The reaction Si-O + H2S → Si-SH + H-O of one molecule with one Si-O bond in borophosphosilicate glass with a 3:2:14 molar ratio of boron to phosphorus to silicon (model composition Si28B6P4O75) (at one 1.61 Å bond picked as typical, with the attacked Si bonded to 4 O, and the leaving O to 2 Si at an angle of 150° to the bond, in the product) was studied in r²SCAN+rVV10 (remark: the glass is a bond-switching model), where its Bader charge on the attacked Si atom equals 3.14 e, its Bader charge of the leaving oxygen equals -1.46 e, its AIM charge on the sulfur atom from the reactant molecule equals -0.73 e and its Bader charge q(H) of the transferred atom equals 0.65 e.
The reaction Si-CH3 + HBr → Si-Br + CH4 of one molecule with one Si-CH3 bond in p-OSG (SiCOH) with 2 CH3 per 3 Si (cell composition Si27C18O45H54) (at one 1.84 Å bond picked as typical, with the attacked Si bonded to 3 O and 1 C, and the leaving C to 3 H and 1 Si at angles of 110°, 111° and 112° to the bond, with the molecule beside it, before it reacts) was studied in r²SCAN+rVV10 (remark: the glass is a bond-switching model), where its Bader charge on the attacked Si atom equals 3.16 e, its Bader charge of the leaving carbon equals -0.77 e, its AIM charge on the bromine atom from the reactant molecule equals -0.24 e and its Bader charge q(H) of the transferred atom equals 0.22 e.
Within r²SCAN+rVV10, the reaction Si-OH + HBr → Si-Br + H2O of one molecule with one Si-OH bond in SiO2 glass with six Si atoms per OH group (represented by Si36O75H6) (at one 1.61 Å bond picked as typical, with the attacked Si bonded to 4 O, and the leaving O to 1 H and 1 Si at an angle of 121° to the bond, with the molecule beside it, before it reacts) (remark: the glass is a bond-switching model) is found to have a Bader charge on the attacked Si atom of 3.25 e, a Bader charge of the leaving oxygen of -1.47 e, an AIM charge on the bromine atom from the reactant molecule of -0.14 e and a Bader charge q(H) of the transferred atom of 0.17 e.
Within r²SCAN+rVV10, the reaction Si-O + HCl → Si-Cl + H-O of one molecule with one Si-O bond in amorphous-phase Al2SiO5 (at one 1.57 Å bond picked for a low transition state, with the attacked Si bonded to 4 O, and the leaving O to 1 Si and 1 Al at an angle of 134° to the bond, with the molecule beside it, before it reacts) (remark: a learned potential made the glass; other bonds change too) is found to have a Bader charge on the attacked Si atom of 3.25 e, a Bader charge of the leaving oxygen of -1.58 e, an AIM charge on the chlorine atom from the reactant molecule of -0.51 e and a Bader charge q(H) of the transferred atom of 0.46 e.
Within r²SCAN+rVV10, the reaction Si-O + H2 → Si-H + H-O of one molecule with one Si-O bond in amorphous-phase La2Si2O7 (at one 1.63 Å bond picked as typical, with the attacked Si bonded to 4 O, and the leaving O to 1 Si and 2 La at angles of 103° and 134° to the bond, at the transition state) (remark: a learned potential made the glass; other bonds change too; the highest of 2 saddles) is found to have a Bader charge on the attacked Si atom of 3.19 e, a Bader charge of the leaving oxygen of -1.46 e, a Bader charge on the attacking H atom of the molecule of -0.57 e and a Bader charge q(H) of the transferred atom of 0.55 e.
Within r²SCAN+rVV10, the reaction Si-O + HCl → Si-Cl + H-O of one molecule with one Si-O bond in amorphous SiOₓ with x = 1.75 (modelled as Si40O70) (at one 1.65 Å bond picked for a low transition state, with the attacked Si bonded to 3 O and 1 Si, and the leaving O to 2 Si at an angle of 146° to the bond, with the molecule beside it, before it reacts) (remark: the glass is a bond-switching model) is found to have a Bader charge on the attacked Si atom of 2.36 e, a Bader charge of the leaving oxygen of -1.64 e, an AIM charge on the chlorine atom from the reactant molecule of -0.35 e and a Bader charge q(H) of the transferred atom of 0.34 e.
The reaction Si-O + CH3OH → Si-OCH3 + H-O of one molecule with one Si-O bond in Si42C10O64 model of amorphous silicon oxycarbide containing 9 at.% carbon and no hydrogen (at one 1.68 Å bond picked for a low product, with the attacked Si bonded to 3 O and 1 C, and the leaving O to 2 Si at an angle of 125° to the bond, at the transition state) was studied in r²SCAN+rVV10 (remark: the glass is a bond-switching model), where its Bader charge on the attacked Si atom equals 3.08 e, its Bader charge of the leaving oxygen equals -1.54 e, its AIM charge on the oxygen atom from the reactant molecule equals -1.30 e and its Bader charge q(H) of the transferred atom equals 0.66 e.
The reaction Si-O + HCl → Si-Cl + H-O of one molecule with one Si-O bond in amorphous MgSiO3 (at one 1.6 Å bond picked as typical, with the attacked Si bonded to 4 O, and the leaving O to 1 Si and 2 Mg at angles of 103° and 137° to the bond, in the product) was studied in r²SCAN+rVV10 (remark: a learned potential made the glass; other bonds change too; the molecule splits at another bond first), where its Bader charge on the attacked Si atom equals 3.16 e, its Bader charge of the leaving oxygen equals -1.45 e, its AIM charge on the chlorine atom from the reactant molecule equals -0.82 e and its Bader charge q(H) of the transferred atom equals 0.62 e.
Within r²SCAN+rVV10, the reaction Si-O + CH3OH → Si-OCH3 + H-O of one molecule with one Si-O bond in Si30C10O55H30 model of organosilicate glass (SiCOH) with a methyl-to-silicon ratio of 1:3 (at one 1.63 Å bond picked for a low transition state, with the attacked Si bonded to 4 O, and the leaving O to 2 Si at an angle of 126° to the bond, in the product) (remark: the glass is a bond-switching model) is found to have a Bader charge on the attacked Si atom of 3.25 e, a Bader charge of the leaving oxygen of -1.51 e, an AIM charge on the oxygen atom from the reactant molecule of -1.39 e and a Bader charge q(H) of the transferred atom of 0.68 e.
The reaction Si-Si + H2S → Si-SH + H-Si of one molecule with one Si-Si bond in hydrogenated amorphous silicon, with 10% H (modelled as H12Si108) (at one 2.29 Å bond picked as typical, with the attacked Si bonded to 1 H and 3 Si, and the leaving Si to 4 Si at angles of 103°, 113° and 123° to the bond, in the product) was studied in r²SCAN+rVV10 (remark: a learned potential made the glass; other bonds change too; the attacked bond doesn't fully break), where its Bader charge on the attacked Si atom equals 0.72 e, its Bader charge of the leaving silicon equals -0.10 e, its AIM charge on the sulfur atom from the reactant molecule equals -0.57 e and its Bader charge q(H) of the transferred atom equals -0.74 e.
Within r²SCAN+rVV10, the reaction Si-C + CH3OH → Si-OCH3 + H-C of one molecule with one Si-C bond in H-containing amorphous SiOCN (11 at.% H, simulated as Si40O40N18C10H14) (at one 1.98 Å bond picked for a low transition state and for a low product, with the attacked Si bonded to 2 O, 1 N and 1 C, and the leaving C to 2 H and 2 Si at angles of 97°, 109° and 140° to the bond, with the molecule beside it, before it reacts) (remark: the glass is a bond-switching model) is found to have a Bader charge on the attacked Si atom of 3.08 e, a Bader charge of the leaving carbon of -1.26 e, an AIM charge on the oxygen atom from the reactant molecule of -1.29 e and a Bader charge q(H) of the transferred atom of 0.66 e.
Within r²SCAN+rVV10, the reaction Si-O + HBr → Si-Br + H-O of one molecule with one Si-O bond in amorphous-phase Hf2Si2O5N2 (at one 1.64 Å bond picked for a low transition state, with the attacked Si bonded to 4 O, and the leaving O to 2 Si at an angle of 135° to the bond, in the product) (remark: a learned potential made the glass; other bonds change too; the molecule splits at another bond first) is found to have a Bader charge on the attacked Si atom of 3.12 e, a Bader charge of the leaving oxygen of -1.48 e, an AIM charge on the bromine atom from the reactant molecule of -0.69 e and a Bader charge q(H) of the transferred atom of 0.64 e.
The reaction Si-O + H2S → Si-SH + H-O of one molecule with one Si-O bond in amorphous fluorinated silicon oxide (SiOF) with 7 at.% fluorine (simulation cell Si36F8O68) (at one 1.61 Å bond picked as typical, with the attacked Si bonded to 4 O, and the leaving O to 2 Si at an angle of 168° to the bond, in the product) was studied in r²SCAN+rVV10 (remark: the glass is a bond-switching model), where its Bader charge on the attacked Si atom equals 3.13 e, its Bader charge of the leaving oxygen equals -1.45 e, its AIM charge on the sulfur atom from the reactant molecule equals -0.60 e and its Bader charge q(H) of the transferred atom equals 0.66 e.
The reaction Si-Si + H2S → Si-SH + H-Si of one molecule with one Si-Si bond in a-SiC:H with 42 at.% H (modeled as Si40C44H60) (at one 2.21 Å bond picked for a low transition state, with the attacked Si bonded to 1 H, 2 C and 1 Si, and the leaving Si to 3 C and 1 Si at angles of 88°, 100° and 115° to the bond, at the transition state) was studied in r²SCAN+rVV10 (remark: the glass is a bond-switching model; other bonds change too; the attacked bond doesn't fully break), where its Bader charge on the attacked Si atom equals 2.56 e, its Bader charge of the leaving silicon equals 2.55 e, its AIM charge on the sulfur atom from the reactant molecule equals -0.43 e and its Bader charge q(H) of the transferred atom equals -0.74 e.
Within r²SCAN+rVV10, the reaction Si-H + NH3 → Si-NH2 + H2 of one molecule with one Si-H bond in Si-rich a-SiN:H with 13 at.% H (Si52N56H16 model) (at one 1.49 Å bond picked for a low transition state, with the attacked Si bonded to 2 H and 2 N, and the leaving H to 1 Si, at the transition state) (remark: the glass is a bond-switching model; other bonds change too) is found to have a Bader charge on the attacked Si atom of 3.01 e, a Bader charge of the leaving hydrogen of -0.49 e, an AIM charge on the nitrogen atom from the reactant molecule of -1.57 e and a Bader charge q(H) of the transferred atom of 0.35 e.
Within r²SCAN+rVV10, the reaction Si-O + CH3OH → Si-OCH3 + H-O of one molecule with one Si-O bond in amorphous-phase HfSiO4 (at one 1.62 Å bond picked as typical, with the attacked Si bonded to 4 O, and the leaving O to 2 Si at an angle of 133° to the bond, with the molecule beside it, before it reacts) (remark: a learned potential made the glass) is found to have a Bader charge on the attacked Si atom of 3.25 e, a Bader charge of the leaving oxygen of -1.63 e, an AIM charge on the oxygen atom from the reactant molecule of -1.23 e and a Bader charge q(H) of the transferred atom of 0.64 e.